{"compound": "a-Al3O3N", "system": "one Ne atom, at one cell's bottleneck, in a ring of 6 Al, 3 N and 3 O atoms, centred 1.12 Å from the nearest atom of the undisturbed glass, closest contact Ne to Al 2.12 Å, at the transition state", "method": "r²SCAN+rVV10", "remark": "a learned potential made the glass; bonds of the glass change; the top is approximate, as no saddle converged", "Bader charge of Ne [e]": -0.08, "largest displacement of an atom of the glass [Å]": 1.08, "strain energy of the glass [eV]": 1.97}
{"compound": "a-Ga2O3", "system": "one Ne atom, at one cell's bottleneck, in a ring of 5 Ga and 5 O atoms, centred 1.52 Å from the nearest atom of the undisturbed glass, closest contact Ne to O 2.22 Å, at the transition state", "method": "r²SCAN+rVV10", "remark": "a learned potential made the glass; bonds of the glass change", "Bader charge of Ne [e]": -0.06, "largest displacement of an atom of the glass [Å]": 1.02, "strain energy of the glass [eV]": 1.18}